PBEsol+D3(BJ) gives Cu2GeTe3 in Imm2 (-2% biaxial strain in the (010) plane) a computed band gap of 0.00 eV. HSE06+D3(BJ) gives As4S3O in P1, triclinic (remark: doubtful) a computed band gap of 0.68 eV. hybrid DFT (HSE06) predicts that MoCuAl2 in P4/mmm, tetragonal has a computed band gap of 0.00 eV. HISS gives NiAuCd2 in R3m, rhombohedral a computed band gap of 0.00 eV. DFT (r2SCAN) gives TaTiRu6 in P4/mmm, tetragonal a computed band gap of 0.00 eV. DFT (PBEsol) gives CsKS in R-3m, rhombohedral (same cell size and shape as CsRbS) a computed band gap of 2.01 eV. hybrid DFT (HSE06) predicts that Mg5HgO6 in P4/mmm, tetragonal has a computed band gap of 0.00 eV. DFT (PBEsol) gives wurtzite-derived Mg2SbN3 in Cmc2_1, orthorhombic (uniaxially strained by -2.4% along [001], zero transverse strain) a computed band gap of 1.43 eV.